Task: estimate the HISS result for the (0001) surface of Au2Ga2Sn (P63/mmc) (12.8 Å film) (remark: doubtful: it includes the strain energy of another functional's geometry).
Answer: γ_surf 0.9 J/m²

Task: estimate the r2SCAN result for monoclinic PbSnO3 (#12).
Answer: strong-absorption edge at α = 10 × 10⁴ cm⁻¹ 3.255 eV, reflectivity at 589 nm 16.30 %, index of refraction at 589 nm 2.354, imaginary refractive index (589 nm) 0.000, index of refraction at 193 nm 2.219 and imaginary refractive index (193 nm) 1.069

Task: estimate the SG4 result for orthorhombic Sr2Ag3Zn4Sn (#21).
Answer: electronic DOS in a window of about ±0.4 eV centered on the Fermi energy 0.452 states/eV per atom

Task: estimate the PBEsol result for a Zn-on-Ni substitution in tetragonal Nb2PtNi (#123) (1 out of 8).
Answer: electronic DOS in a window of about ±0.4 eV centered on the Fermi energy 0.704 states/eV per atom

Task: estimate the HSE06 result for the (100) surface of TiV5 (Cmmm) (4.3 Å film) (remark: doubtful: it includes the strain energy of another functional's geometry).
Answer: γ_surf 2.3 J/m²

Task: estimate the LDA result for the orthorhombic TiV2Mn(100) surface (#71) (thickness t = 7.3 Å) (remark: doubtful: it includes the strain energy of another functional's geometry).
Answer: γ_surf 3.0 J/m²

Task: estimate the PBEsol result for tetragonal SrHfPd2 (#123) (remark: without LO-TO splitting).
Answer: top zone-centre optical mode 163 cm⁻¹

Task: estimate the PBEsol result for the orthorhombic ZrPdSb(001) surface (#62) (thickness t = 7.9 Å).
Answer: electronic DOS in a window of about ±0.2 eV centered on the Fermi energy 0.747 states/eV per atom

Q: What does r2SCAN+SOC give for the tetragonal MgLaRhSi2(100) surface (#119) (thickness t = 10.3 Å)?
A: The computed band gap is 0.0 eV.

Task: estimate the r2SCAN result for the trigonal GaBN2(11-20) surface (#156) (thickness t = 4.3 Å).
Answer: CBM depth below vacuum 3.5 eV

Q: What does PBEsol give for a (11-20) film of Ni2AgIn2 (about 9 Å thick)?
A: The electronic DOS in a window of about ±0.2 eV centered on the Fermi energy is 0.631 states/eV per atom.

Q: What does RS-DDH give for a neutral missing Rb atom in monoclinic RbK3Cu2As2 (#6) (supercell of 32 atoms) (remark: doubtful)?
A: The net spin magnetisation per cell is 1 Bohr magnetons.

Q: What does HSE06 give for triclinic Cu2ZnGeS2TeSe (#1)?
A: The mixing energy relative to Cu2ZnGeS2Te2 and Cu2ZnGeS2Se2 in the C2 structure is 7.154 meV per atom.

Task: estimate the optPBE-vdW result for rhombohedral CaMg2Co9 (#166).
Answer: electronic DOS in a window of about ±0.4 eV centered on the Fermi energy 1.230 states/eV per atom, spin polarization around the Fermi energy -63.54 % and maximum spin magnetic moment on a single atom 1.604 Bohr magnetons

Q: What does PBEsol give for tetragonal CaAlSi (#109)?
A: The elastic stiffness coefficient c33 is 161.8 GPa, the elastic stiffness coefficient c44 is 42.92 GPa, the ν (Hill average) is 0.217, the longitudinal sound speed in the polycrystalline material is 7.111 km/s, the transverse sound velocity vt of the polycrystalline aggregate is 4.275 km/s and the Debye temperature (elastic) is 506.2 K.

Task: estimate the HSEsol result for a Ru-on-Al substitution in chalcopyrite CuAlSe2 (1 out of 10) (remark: doubtful).
Answer: computed largest energy gap near the Fermi level 0.793 eV and computed E_LUMO − E_HOMO 0.793 eV
As measured, undoped CuAlSe2 (chalcopyrite, I-42d) has a band gap of 2.7 eV (direct).

Task: estimate the LDA result for the orthorhombic K2TlPO4(100) surface (#44) (thickness t = 8.5 Å).
Answer: IP 5.1 eV

Q: What does r2SCAN give for monoclinic Pd8Si2P (#12)?
A: The electronic DOS in a window of about ±0.4 eV centered on the Fermi energy is 0.314 states/eV per atom.

Task: estimate the HSE06 result for the tetragonal Ti8Ta(100) surface (#139) (thickness t = 8.7 Å).
Answer: work function Φ 3.2 eV

Q: What does r2SCAN+D3(BJ) give for Zr substituting for Sn in Hf2SnSSe5 (P3m1) (1 in 4)?
A: The length of lattice vector a is 3.755 Å, the lattice parameter c is 18.54 Å, the average nearest-neighbor distance at the 6-coordinate dopant site is 2.695 Å and the relative change in mean atomic volume is -0.045 %.

Q: What does HSE06 give for the hexagonal TiCuAl(11-20) surface (#187) (thickness t = 10.5 Å)?
A: The work function Φ is 4.4 eV.

Task: estimate the PBEsol result for the orthorhombic CsH2I(100) surface (#59) (thickness t = 10.8 Å).
Answer: freestanding-film absorptance A(589 nm) 0.000 % and freestanding-film absorptance A(193 nm) 12.14 %

Task: estimate the r2SCAN result for a neutral missing Y atom in rhombohedral Y2Rh3Au (#166) (supercell of 24 atoms).
Answer: electronic DOS in a window of about ±0.4 eV centered on the Fermi energy 0.726 states/eV per atom

Task: estimate the LDA result for a neutral missing Ag atom (8-fold site) in tetragonal Mg5Ag4Cu (#123) (40 atoms per supercell, pure elements as reference) (remark: doubtful: it includes the strain energy of another functional's geometry).
Answer: formation energy 1.2 eV

Q: What does SevenNet-0 (machine-learned potential) give for a neutral missing Cu atom (next to 8 Au and 4 Cu) in monoclinic Au4Cu3In (#12) (32 atoms per supercell, pure elements as reference) (remark: doubtful: it relaxed to a cell whose proportions differ from the given one's by over 8%)?
A: The formation energy is 0.2 eV.

Q: What does r2SCAN-L give for a Bi-on-Nb substitution (12-fold site) in tetragonal Nb5Te4 (#87) (1 out of 15) (remark: doubtful: it includes the strain energy of another functional's geometry)?
A: The substitutional energy is 1.9 eV.

Q: What does r2SCAN+SOC give for tetragonal W4C3 (#139)?
A: The electronic DOS in a window of about ±0.4 eV centered on the Fermi energy is 0.377 states/eV per atom.

Q: What does LDA give for Se substituting for S (next to 1 Zn) in Zn2In2S5 (R3m) (1 in 20) (remark: doubtful: it includes the strain energy of another functional's geometry)?
A: The substitutional energy is 0.5 eV.

Q: What does PBEsol give for hexagonal Sc2N (#186)?
A: The V/N is 16 A^3/atom.

Q: What does HSE06 give for hexagonal Sc6RuP2 (#189)?
A: The computed band gap is 0.0 eV.

Q: What does HSE06 give for the hexagonal RhZn2Ga(0001) surface (#194) (thickness t = 7.9 Å) (remark: doubtful)?
A: The electronic DOS in a window of about ±0.2 eV centered on the Fermi energy is 0.377 states/eV per atom.

Task: estimate the HSE06+D3(BJ) result for neutral interstitial Sn in trigonal Sn3Pt2S10 (#164) (supercell of 45 atoms) (remark: doubtful).
Answer: net spin magnetisation per cell 0.500 Bohr magnetons and maximum spin magnetic moment on a single atom 0.045 Bohr magnetons